amorphous 37.6Al2O3·34MgO·24.1CaO·4.3B2O3
functional: r2SCAN meta-GGA
remark: a learned potential made the glass
static dielectric constant: 8.94

a-Hf0.4La0.36Zr0.24O1.213N0.404
functional: r2SCAN meta-GGA
remark: a learned potential made the glass
static dielectric constant: 24.7

amorphous Ge32As25Te43
functional: r2SCAN meta-GGA
remark: a learned potential made the glass
static dielectric constant: 23.1

a-(ZrO2)0.64(TiO2)0.36
functional: r2SCAN meta-GGA
remark: a learned potential made the glass
static dielectric constant: 25.9

amorphous 29Al2O3·36.1SiO2·34.8SrO
functional: r2SCAN meta-GGA
remark: a learned potential made the glass
static dielectric constant: 8.76

amorphous 26.6Al2O3·53.2HfO2·20.3TiO2
functional: r2SCAN meta-GGA
remark: a learned potential made the glass
static dielectric constant: 15.3

amorphous 60.6SiO2·14.3Al2O3·25.1TiO2
functional: r2SCAN meta-GGA
remark: a learned potential made the glass
static dielectric constant: 6.97

amorphous 19Nb2O5·8.3PbO·72.6TeO2
functional: r2SCAN meta-GGA
remark: a learned potential made the glass
static dielectric constant: 25.1